amorphous InGaZnO4 of low density (5.53 g/cm³), Ga atom (bonded to 4 O; 3.28 Å from the defect) at an O vacancy holding two H (charge +2; as one H on metal and a hydroxyl; the missing O was bonded to 1 In, 1 Ga and 1 Zn; nearest metals Zn at 1.9 Å, In at 2.1 Å, Ga at 2.7 Å, Zn at 3.4 Å and Zn at 3.4 Å)
functional: r2SCAN
remark: such values missed their lab check; a learned potential made the glass
quadrupole coupling C_Q of ⁷¹Ga: 16.3 MHz
field-gradient asymmetry η: 0.87

diamond cubic Si, niobium on a lattice site (NbSi), charge -1, spin 1, about Td symmetry, nucleus: Si with 4 Si at 2.34 to 2.36 Å, 3.89 Å from the atom with the most spin, mean of 12 alike
functional: PBEsol on HSE06 geometries
remark: the isotropic part lacks core polarization
isotropic ²⁹Si hyperfine coupling a: -26.2 MHz
axial ²⁹Si hyperfine coupling b (A∥ = a + 2b): -0.61 MHz